DFT results

Compound & Symmetry & System & Functional & Remark & Result & measured \\
\hline
SbNi$_2$AlO$_6$ & R3 & biaxially strained by +1% in the (0001) plane & DFT (PBE) & - & calculated minimum direct band gap 0.905 eV & - \\
MnFePtCo$_9$ & P3m1 & - & SevenNet-0 (machine-learned potential) & - & volume per atom 11.4 Å^3/atom & - \\
Heusler Co2MnGa & Fm-3m & - & RPBE & - & magnetic moment 1.04 μ_B/atom & saturation moment per atom 1.01 μB (cubic Heusler) \\
KLiNb$_2$O$_6$ & R3m & biaxially strained by -1.6% in the (0001) plane & DFT (PBE) & - & E(ε) − E(0) 3.394 meV/atom; mean in-plane normal stress in the tension-positive convention -2.005 GPa & - \\
Cs$_2$TlMnCl$_6$ & Fm$\bar{3}$m & - & MS2 & - & electronic density of states near the Fermi level (within about 0.2 eV) 0.216 states/eV per atom; degree of spin polarisation around E$_F$ 100 %; maximum local spin moment 3.815 μ_B & - \\
Ag6NBr3 & Fm-3m & - & PBE+D4 & - & formation energy 0.19 eV/atom & - \\
Ag$_3$As & Pmm2 & +2% equibiaxial strain in (001), other strain components zero & r2SCAN meta-GGA & - & electronic density of states near the Fermi level (within about 0.2 eV) 0.296 states/eV per atom; average v$_F$ 7.480 10⁵ m/s; E(ε) − E(0) 8.471 meV/atom; mean in-plane normal stress in the tension-positive convention 3.633 GPa & - \\
KH$_2$PO$_3$Te & Cm & [010] axis strained uniaxially by +1.2% & r2SCAN meta-GGA & - & longest center-to-vertex distance in the H coordination polyhedron 1.017 Å; average transverse strain -0.384 % & - \\
bcc Co & - & - & DFT (PBEsol) & - & magnetic moment 1.72 μ_B/atom & saturation moment per atom 1.41 μB (bcc) \\
GeSb$_2$Te$_4$ & - & 2D slab & DFT (PBEsol) & doubtful & electron affinity (EA) 4.21 eV & - \\
Ni2AgCuIn2 & Amm2 & - & MACE-MPA-0 (machine-learned potential) & - & volume per atom 18.0 Å^3/atom & - \\
Cs2GeSe3 & C2/m & - & r2SCAN meta-GGA & - & formation energy -1.07 eV/atom & - \\
h-BN & - & [11$\bar{2}$0] axis strained uniaxially by -1% & GFN1-xTB (tight binding) & - & CBM effective mass 0.71 m_0 & - \\
Au$_2$AlGaSSe$_3$ & P3m1 & - & PBE+D3(BJ) & - & calculated band gap E$_g$ 0.00 eV & - \\
ScFe$_5$Sn$_2$C$_2$ & I4/mmm & - & r2SCAN meta-GGA & not the ground state & magnetic moment 1.20 μ_B/atom & - \\
ZrTi$_3$Si$_2$Ge$_2$ & Pm & biaxially strained by -1.5% in the (001) plane & r2SCAN meta-GGA & - & longest center-to-vertex distance in the Ge coordination polyhedron 2.851 Å; out-of-plane strain ε$_⊥$ for the (001) orientation 1.413 % & - \\